monoclinic Li4FeSbO6 (space group C2, No. 5); r²SCAN; magnetization M 0.00 Bohr magnetons per atom
CsAgCl2 (space group P3121); r²SCAN+rVV10; magnetization M 0.00 Bohr magnetons per atom
SiO2 (space group I-43m); r²SCAN; magnetization M 0.00 Bohr magnetons per atom
orthorhombic AgCd (space group Pmma, No. 51); r²SCAN; magnetization M 0.00 Bohr magnetons per atom
Ag2BeCl4 (space group I-42m); r²SCAN+rVV10; magnetization M 0.00 Bohr magnetons per atom
orthorhombic Er4Y3Ir2Po2F2 (space group Imm2, No. 44); r²SCAN (remark: 4f moments left out); magnetization M 0.00 Bohr magnetons per atom
tetragonal KLiF2 (space group P4/nmm, No. 129); r²SCAN0; magnetization M 0.00 Bohr magnetons per atom
double perovskite Rb2NaInF6; r²SCAN; magnetization M 0.00 Bohr magnetons per atom
rhombohedral YInTe2 (space group R-3m, No. 166); HSE; magnetization M 0.00 Bohr magnetons per atom
orthorhombic bromine (space group Cmcm, No. 63); r²SCAN+D3; magnetization M 0.00 Bohr magnetons per atom
monoclinic ErVB3 (space group P21/m, No. 11); GGA-PBE (remark: 4f moments left out); magnetization M 0.00 Bohr magnetons per atom
PbFCl-type europium(III) oxychloride; GGA-PBE; magnetization M 2.00 Bohr magnetons per atom
monoclinic BaSrCaAs2 (space group P21/m, No. 11); r²SCAN; magnetization M 0.00 Bohr magnetons per atom
tetragonal beryllium antimonide (space group P42/nmc, No. 137); r²SCAN+rVV10; magnetization M 0.00 Bohr magnetons per atom
tetragonal Li2Tl2HfSe4 (space group P42/nnm, No. 134); r²SCAN+rVV10; magnetization M 0.00 Bohr magnetons per atom
tetragonal La2YIr2 (space group P4/mbm, No. 127); r²SCAN; magnetization M 0.00 Bohr magnetons per atom
WC-type molybdenum mononitride; GGA-PBE; magnetization M 0.00 Bohr magnetons per atom
tetragonal NaNi2Si2 (space group I4/mmm, No. 139); r²SCAN; magnetization M 0.00 Bohr magnetons per atom
cubic lithium fluoroborate (space group P-43m, No. 215); GGA-PBE; magnetization M 0.00 Bohr magnetons per atom
Hg3S2 (space group P-1); HSE06+D3; magnetization M 0.00 Bohr magnetons per atom
trigonal BaMn(SeO4)2 (space group P321, No. 150); r²SCAN; magnetization M 0.00 Bohr magnetons per atom
orthorhombic palladium(II) fluoride (space group Pbcn, No. 60); r²SCAN; magnetization M 0.00 Bohr magnetons per atom
rhombohedral strontium yttrium tantalate (space group R-3, No. 148); r²SCANh; magnetization M 0.00 Bohr magnetons per atom
orthorhombic MgNi8 (space group Cmmm, No. 65); r²SCAN; magnetization M 0.55 Bohr magnetons per atom